[MN15-L] LiAg2Cl3 (Fmmm): calculated bandgap energy = 2.26 eV
[MACE-MPA-0 (machine-learned potential)] orthorhombic FeCoNi6 (Cmcm, orthorhombic), (010)-plane biaxial strain: +1%: volume per atom = 11.2 Å^3/atom